Simulation summary

trigonal Ta₄CN (space group P-3m1, No. 164) by r2SCAN meta-GGA → resistivity ρ at 300 K 17 μΩ-cm
orthorhombic NiSi (space group Pnma, No. 62), +0.75% [010] uniaxial strain by r2SCAN meta-GGA → resistivity ρ at 300 K 9 μΩ-cm; vs observed: unstrained NiSi (Pnma): resistivity 14 μΩ cm
hexagonal calcium cobalt boride (CaCo₃B₂) (space group P6/mmm, No. 191) by DFT (PBEsol) → resistivity ρ at 300 K 12 μΩ-cm
tetragonal Sr-Al-Pt-Sn compound SrAlPt₂Sn (space group I-4m2, No. 119) by r2SCAN meta-GGA → resistivity ρ at 300 K 15 μΩ-cm
orthorhombic lanthanum titanium carbide (LaTiC) (space group Pmmn, No. 59), in the unit cell of LaScC by DFT (PBEsol) → resistivity ρ at 300 K 71 μΩ-cm
tetragonal Ti-Cu-Ga compound TiCu₂Ga (space group P4/mmm, No. 123) by r2SCAN meta-GGA → resistivity ρ at 300 K 27 μΩ-cm
cubic scandium rhodium boride (Sc₂Rh₆B) (space group Fm-3m, No. 225), in the unit cell of Ti₂Rh₆B by r2SCAN meta-GGA → resistivity ρ at 300 K 10 μΩ-cm
cubic yttrium scandium carbide (Y₂Sc₆C) (space group Fm-3m, No. 225) by r2SCAN meta-GGA (remark: doubtful) → resistivity ρ at 300 K 129 μΩ-cm
orthorhombic Ta-Ru compound Ta₃Ru (space group Immm, No. 71) by DFT (PBEsol) → resistivity ρ at 300 K 12 μΩ-cm
TiMo3 (space group Immm) by r2SCAN meta-GGA → resistivity ρ at 300 K 9 μΩ-cm
RhPt3 (space group Pmmm) by r2SCAN meta-GGA → resistivity ρ at 300 K 13 μΩ-cm
tetragonal Ta-Ti compound TaTi₃ (space group I4/mmm, No. 139) by r2SCAN meta-GGA → resistivity ρ at 300 K 47 μΩ-cm